DFT results

[r²SCAN] low-density non-crystalline InGaZnO₄ (mass density 5.53 g/cm³), In atom (with a share of the trapped electrons; neighbours O at 2.12, 2.18, 2.25 and 2.41 Å; nearest metal In at 2.84 Å; 1.97 Å from the defect) at an O vacancy holding one H (charge -1; as H on metal; the missing O was bonded to 4 In; nearest metals In at 1.9 Å, In at 2.0 Å, In at 2.5 Å, In at 2.7 Å and Ga at 3.6 Å) (remark: a learned potential made the glass; metals trap two of the electrons, and in HSE06 such forms are almost never as stable as charge +1; includes a lasting rearrangement of the glass): s-electron gain inside the atomic sphere vs. the same atom with no defect = 0.13
[r²SCAN] amorphous In-Ga-Zn oxide (In:Ga:Zn = 2:1:2), In atom (with a share of the trapped electrons; neighbours O at 2.15, 2.18, 2.19, 2.24 and 2.41 Å; nearest metal Ga at 2.73 Å; 1.94 Å from the defect) at an O vacancy (charge 0; the missing O was bonded to 1 In and 2 Ga; nearest metals Ga at 1.2 Å, In at 1.9 Å, Ga at 2.1 Å, Ga at 3.3 Å and Zn at 3.4 Å) (remark: a learned potential made the glass; it may ionize in a larger cell): s-electron gain inside the atomic sphere vs. the same atom with no defect = 0.08